First-principles data

* initially bare cubic TaN(100), then modified (added Cl: 5.2 per nm²), recoil ejection of Cl from the surface, 0.77 nm² slab at 0 K, outermost Cl with 1 bond to substrate Ta, launched at 4.47 eV along the outward normal, single run: r²SCAN molecular dynamics instantaneous Ek of Cl in the surface-normal direction at 10.61 fs 3.62 eV, instantaneous Ek of Cl in the surface-normal direction at 23.85 fs 2.38 eV, instantaneous Ek of Cl in the surface-normal direction at 40.07 fs 1.51 eV, instantaneous Ek of Cl in the surface-normal direction at 59.72 fs 1.02 eV, instantaneous Ek of Cl in the surface-normal direction at 82.17 fs 0.79 eV
* ML MoS2:Cl (Cl in place of S, 1.4 per nm²), recoil ejection of Cl from the surface, one trajectory with 3.066 eV imparted along the outward normal to the topmost atom, Cl, held to the surface by 3 Cl-Mo bonds, 1.40 nm² surface cell at 0 K: r²SCAN molecular dynamics (remark: the fragment may still share charge with the slab where its flight was stopped) instantaneous Ek of Cl in the surface-normal direction at 14.46 fs 2.47 eV, instantaneous Ek of Cl in the surface-normal direction at 27.32 fs 1.95 eV, instantaneous Ek of Cl in the surface-normal direction at 44.92 fs 1.44 eV, instantaneous Ek of Cl in the surface-normal direction at 65.51 fs 1.02 eV, instantaneous Ek of Cl in the surface-normal direction at 85.65 fs 0.75 eV, instantaneous Ek of Cl in the surface-normal direction at 115.37 fs 0.59 eV
* amorphous HfO2 with 6.7 OH per nm², then modified (added HCl: 0.8 per nm²), recoil ejection of Cl from the surface, kick along the outward normal to the Cl atom, which has 1 Cl-Hf bond to the surface and lies 1.27 Å below the highest atom, 1.19 nm² cell at 0 K, one trajectory after a recoil of 6.928 eV: r²SCAN molecular dynamics (remark: a learned potential made the glass) instantaneous Ek of Cl in the surface-normal direction at 67.2 fs 3.57 eV